DFT results

Ag solute at the (112̄4)[11̄00] STGB in hcp Ru, on Ru sites, solute coverage 1.55 atoms/nm²
functional: PBEsol + Landauer transport
remark: the same calculation in r2SCAN missed its lab check on pure metals' clean boundaries; may not be converged
solute contribution to the specific grain boundary resistance: -0.059 fΩ m²
areal resistance: 0.683 fΩ m²
mean electron reflectivity: 54.5 %
Landauer conductance per unit cross-sectional area: 0.7984 ×10¹⁵ S/m²

Mg at the Σ5 symmetric tilt GB in bcc W with boundary plane (310) and tilt axis [001], on W sites, solute coverage 3.15 atoms/nm²
functional: PBEsol + Landauer transport
remark: the same calculation in r2SCAN missed its lab check on pure metals' clean boundaries; may not be converged
solute contribution to the specific grain boundary resistance: 0.49 fΩ m²
areal resistance: 1.51 fΩ m²
mean electron reflectivity: 59.1 %
Landauer conductance per unit cross-sectional area: 0.3900 ×10¹⁵ S/m²

Ru at the Σ9 symmetric tilt GB in fcc Ir with boundary plane (114) and tilt axis [11̄0], on Ir sites, solute coverage 0.8 atoms/nm²
functional: LAK + Landauer transport
remark: the same calculation in r2SCAN missed its lab check on pure metals' clean boundaries; a lower structure may exist; the solute hardly binds there; the solute's site lies off the boundary plane; may not be converged
solute contribution to the specific grain boundary resistance: -0.001 fΩ m²
areal resistance: 0.569 fΩ m²
mean electron reflectivity: 53.4 %
Landauer conductance per unit cross-sectional area: 0.9381 ×10¹⁵ S/m²

fluorine-containing Σ = 3 (112)[11̄0] symmetrical tilt boundary in face-centred cubic Cu, on Cu sites, solute coverage 3.19 atoms/nm²
functional: LAK + Landauer transport
remark: the same calculation in r2SCAN missed its lab check on pure metals' clean boundaries; the solute changed the boundary's structure; may not be converged
solute contribution to the specific grain boundary resistance: 0.418 fΩ m²
areal resistance: 0.527 fΩ m²
mean electron reflectivity: 37.2 %
Landauer conductance per unit cross-sectional area: 0.7066 ×10¹⁵ S/m²

CsCl-type RuAl Σ3 (111)[11̄0] symmetric tilt boundary with Ag replacing Ru, segregant areal density 3.24 nm^-2
functional: r²SCAN + Landauer transport
remark: this method missed its lab check on pure metals' clean boundaries; the solute hardly binds there; the solute's site lies off the boundary plane; may not be converged
solute contribution to the specific grain boundary resistance: 0.17 fΩ m²
areal resistance: 1.67 fΩ m²
mean electron reflectivity: 69.9 %
Landauer conductance per unit cross-sectional area: 0.4178 ×10¹⁵ S/m²

nickel impurity at the Σ5 (310)[001] symmetric tilt boundary in fcc aluminum, interstitial occupancy, solute areal density of 0.99×10¹⁴ cm⁻²
functional: PBEsol + Landauer transport
remark: the same calculation in r2SCAN missed its lab check on pure metals' clean boundaries; may not be converged
solute contribution to the specific grain boundary resistance: 0.023 fΩ m²
areal resistance: 0.341 fΩ m²
mean electron reflectivity: 34.1 %
Landauer conductance per unit cross-sectional area: 0.9993 ×10¹⁵ S/m²

Ru substituting for Al at the Σ9 (221)[1-10] symmetric tilt grain boundary in CsCl-type NiAl, 1.35 solute atoms per nm²
functional: LAK + Landauer transport
remark: the same calculation in r2SCAN missed its lab check on pure metals' clean boundaries; a lower structure may exist; may not be converged
solute contribution to the specific grain boundary resistance: 0.12 fΩ m²
areal resistance: 1.30 fΩ m²
mean electron reflectivity: 57.9 %
Landauer conductance per unit cross-sectional area: 0.4451 ×10¹⁵ S/m²

Mo occupying the Cu site at the (211) twin boundary in θ-CuAl₂, segregant areal density 1.36 nm^-2
functional: r²SCAN + Landauer transport
remark: this method missed its lab check on pure metals' clean boundaries; may include another fault beside the boundary; may not be converged
solute contribution to the specific grain boundary resistance: 0.138 fΩ m²
areal resistance: 1.05 fΩ m²
mean electron reflectivity: 50.0 %
Landauer conductance per unit cross-sectional area: 0.4758 ×10¹⁵ S/m²

Ni substituted on the Si site at the CoSi₂ (fluorite) Σ5 (310)[001] symmetric tilt boundary, segregant areal density 1.12 nm^-2
functional: r²SCAN + Landauer transport
remark: this method missed its lab check on pure metals' clean boundaries; a lower structure may exist; may not be converged
solute contribution to the specific grain boundary resistance: -0.16 fΩ m²
areal resistance: 2.19 fΩ m²
mean electron reflectivity: 63.5 %
Landauer conductance per unit cross-sectional area: 0.2902 ×10¹⁵ S/m²

Zn substituting for Si at the (011) twin boundary in MnP-type NiSi, 3.01 solute atoms per nm²
functional: LAK + Landauer transport
remark: the same calculation in r2SCAN missed its lab check on pure metals' clean boundaries; the solute hardly binds there; the solute's site lies off the boundary plane; may not be converged
solute contribution to the specific grain boundary resistance: 1.04 fΩ m²
areal resistance: 2.92 fΩ m²
mean electron reflectivity: 62.0 %
Landauer conductance per unit cross-sectional area: 0.2123 ×10¹⁵ S/m²

W at the Σ9 symmetric tilt GB in fcc Rh with boundary plane (221) and tilt axis [11̄0], on Rh sites, solute coverage 1.15 atoms/nm²
functional: PBEsol + Landauer transport
remark: the same calculation in r2SCAN missed its lab check on pure metals' clean boundaries; may not be converged
solute contribution to the specific grain boundary resistance: 0.047 fΩ m²
areal resistance: 0.454 fΩ m²
mean electron reflectivity: 50.5 %
Landauer conductance per unit cross-sectional area: 1.112 ×10¹⁵ S/m²

Mn at the Σ3 (110) twist grain boundary in bcc Mo, substituting for Mo, 4.75 solute atoms per nm²
functional: PBEsol + Landauer transport
remark: the same calculation in r2SCAN missed its lab check on pure metals' clean boundaries; the functionals differ widely on the added resistance; what a magnetic solute adds depends strongly on the functional; may not be converged
solute contribution to the specific grain boundary resistance: 0.096 fΩ m²
areal resistance: 0.837 fΩ m²
mean electron reflectivity: 50.1 %
Landauer conductance per unit cross-sectional area: 0.5979 ×10¹⁵ S/m²

interstitial B at the Σ3 (112)[1-10] symmetric tilt grain boundary in L12 Al3Sc, segregant areal density 0.61 nm^-2
functional: LAK + Landauer transport
remark: the same calculation in r2SCAN missed its lab check on pure metals' clean boundaries; may not be converged
solute contribution to the specific grain boundary resistance: 0.030 fΩ m²
areal resistance: 1.81 fΩ m²
mean electron reflectivity: 50.4 %
Landauer conductance per unit cross-sectional area: 0.2788 ×10¹⁵ S/m²

Co substituting for Si at the (131) twin boundary in C54 TiSi2, 1.37 solute atoms per nm², with a the shortest axis and c the longest
functional: LAK + Landauer transport
remark: the same calculation in r2SCAN missed its lab check on pure metals' clean boundaries; may not be converged
solute contribution to the specific grain boundary resistance: 0.010 fΩ m²
areal resistance: 1.92 fΩ m²
mean electron reflectivity: 54.7 %
Landauer conductance per unit cross-sectional area: 0.2847 ×10¹⁵ S/m²